DFT results

crystal & space group & method & remark & m$_e$* [m₀] \\
\hline
CuAuZnGeS$_4$ & I-4 & PBEsol & doubtful: the gap is so narrow that the bands may be inverted & 0.06 \\
BiSbSTeSe & Cm & LDA & - & 0.34 \\
Ba$_3$BeN$_2$O & P4/mmm & HSE06 & doubtful & 0.50 \\
ScBi3Se4Cl4 & Cm & HSE06+D3(BJ) & - & 0.31 \\
Ga$_2$Al$_2$PSb$_3$ & Cm & r2SCAN & - & 0.13 \\
LiCaP & P6$_3$/mmc & PBEsol & - & 0.49 \\
LaBr2Cl & Cmcm & PBEsol & - & 2.92 \\
HHgCl3 & P-1 & rVV10 & - & 0.51 \\
SrPbTi$_2$SnO$_8$ & Cm & r²SCAN-L & doubtful & 4.34 \\
K$_3$SbTe$_4$ & I-43m & r2SCAN & - & 0.45 \\
CsNa2SbSe2S2 & Fmm2 & r²SCAN+SOC & - & 0.95 \\
NaAlSnTe3Se & P1 & PBEsol & - & 0.46 \\
SnPbTi$_2$O$_6$ & I4mm & LDA+U & doubtful & 1.08 \\
Al2PBi & I-42d & PBEsol & doubtful & 0.31 \\
ordered PbS$_{0.2}$Se$_{0.8}$ & R3m & PBEsol & - & 0.36 \\
ZnGeSe$_2$ & P3m1 & vdW-DF3-opt1 & - & 0.24 \\